Simulation summary

compound, space group, functional, "E_g (DFT, ZrBeSi-type) [eV]"
MgCuAs, F-43m, the relaxation of a second structure type (r²SCAN), 0.00